Within HSE06, Sc-doped, O-deficient tetragonal ZrO2 (P42/nmc) with Sc on 6.25% of cation sites and compensating vacancies on 1.56% of O sites (fully relaxed Zr30Sc2O63 supercell, one special quasi-random structure) (remark: not checked against measurements) is found to have a calculated Eg (counting any defect levels) of 5.62 eV. Within HSE06 on r²SCAN+rVV10 geometries, wurtzite AlN with 8.33% In on the cation sublattice, the In atoms occupying only every other basal plane (fully relaxed Al44In4N48 supercell) (remark: this method missed its lab check) is found to have a calculated Eg (counting any defect levels) of 4.73 eV. Within HSE06 on r²SCAN+rVV10 geometries, rock salt GaN with Sb on 4.17% of the cation sites (stress-free, one quasi-random Ga46Sb2N48 cell) (remark: this method missed its lab check; an electronic state is unsure; a structure has almost no gap, so the k-mesh may be too coarse) is found to have a calculated Eg (counting any defect levels) of 0.00 eV. Within HSE06 on r²SCAN+rVV10 geometries, zinc blende Al0.67Sc0.33N with Mg on 2.08% of the cation sites and O on 2.08% of the anion sites (stress-free, one quasi-random Al31Sc16MgN47O cell) (remark: this method missed its lab check) is found to have a calculated Eg (counting any defect levels) of 3.96 eV. wurtzite AlN co-doped with Zn (12.5% of cation sites) and Si (12.5% of cation sites) (fully relaxed Al36Zn6Si6N48 supercell, one special quasi-random structure) was studied in HSE06 (remark: this method missed its lab check), where its calculated Eg (counting any defect levels) equals 4.09 eV. antipolar orthorhombic (Pbca) HfO2 with Sc on 6.25% of the cation sites, compensating vacancies on 1.56% of the O sites and uncompensated vacancies on 3.12% of the O sites (stress-free, one quasi-random Hf30Sc2O61 cell) was studied in HSE06 on r²SCAN+rVV10 geometries (remark: not checked against measurements), where its calculated Eg (counting any defect levels) equals 2.02 eV. polar orthorhombic Hf0.5Zr0.5O2 (space group Pca2_1) with 6.25% of the cations replaced by Ga and 6.25% by Ta (zero stress, single Hf14Zr14Ga2Ta2O64 SQS, lowest-energy unconstrained switching path found, 32 f.u. reversed) was studied in HSE06 on r²SCAN+rVV10 geometries, where its calculated Eg (at the transition state) equals 5.53 eV. Within HSE06 on r²SCAN+rVV10 geometries, Lu-doped polar orthorhombic HfO2 (Pca2₁) with Lu on 6.25% of cation sites and charge-compensating vacancies on 1.56% of O sites (fully relaxed, one Hf30Lu2O63 SQS, uniform shift-across (SA) switching path through Pbcm, O passing through the cation planes) is found to have a calculated Eg (at the transition state) of 4.69 eV. rutile TiO2 ((100) film strained 25% of the way to the lattice of MoO2, space group Pnnm) was studied in DD-PBE0 on r²SCAN+rVV10 geometries (remark: not checked against measurements), where its calculated Eg equals 3.05 eV. Al-doped polar orthorhombic HfO2 (Pca2₁) with Al on 6.25% of cation sites and charge-compensating vacancies on 1.56% of O sites ((001) thin film, +2% epitaxial strain, one Hf30Al2O63 SQS supercell, lowest unconstrained path found for ferroelectric switching of 32 f.u.) was studied in HSE06 on r²SCAN+rVV10 geometries, where its calculated Eg (at the transition state) equals 5.16 eV. Within HSE06 on r²SCAN+rVV10 geometries, Y-doped, O-deficient tetragonal Hf0.5Zr0.5O2 (P42/nmc) with Y on 6.25% of cation sites and compensating vacancies on 1.56% of O sites (polar-phase (111) in-plane lattice, ε∥ = +3%, this phase in its lowest-energy epitaxial orientation, single quasirandom Hf15Zr15Y2O63 supercell) (remark: not checked against measurements; the tetragonal cell is distorted, and is tetragonal only on average) is found to have a calculated Eg (counting any defect levels) of 5.60 eV. Within r2SCAN, ZrO2 with the monoclinic P21/c structure and dual cation substitution by Ge (3.12%) and Ti (3.12%) (fully relaxed Zr30GeTiO64 supercell, one special quasi-random structure) (remark: not checked against measurements) is found to have a calculated Eg (counting any defect levels) of 3.48 eV. Within r²SCAN+rVV10, In-doped wurtzite GaN with In on 25% of cation sites (fully relaxed Ga36In12N48 supercell, one special quasi-random structure) (remark: the same calculation in HSE06 missed its lab check) is found to have a calculated Eg (counting any defect levels) of 1.53 eV. B1-phase GaN with Zn occupying 16.7% and Ti occupying 16.7% of cation sites (fully relaxed Ga32Zn8Ti8N48 supercell, one special quasi-random structure) was studied in HSE06 on r²SCAN+rVV10 geometries (remark: this method missed its lab check), where its calculated Eg (counting any defect levels) equals 2.21 eV. Within HSE06 on r²SCAN+rVV10 geometries, a (111) rs-MgO/rs-BeO SL (Pc phase at zero stress, repeating sequence of 2 and 1 cation layers) (remark: not checked against measurements; the rock-salt cell is probably only metastable; the rock-salt cell is far from its ideal form; functionals give different space groups) is found to have a calculated Eg of 6.03 eV. Gd,Si-codoped polar orthorhombic (Pca2_1) ZrO2 with Gd on 6.25% and Si on 3.12% of the cation sites and compensating vacancies on 1.56% of the O sites (fully relaxed Zr29Gd2SiO63 supercell, one special quasi-random structure) was studied in HSE06 on r²SCAN+rVV10 geometries (remark: not checked against measurements; 4f levels left out), where its calculated Eg (counting any defect levels) equals 5.22 eV.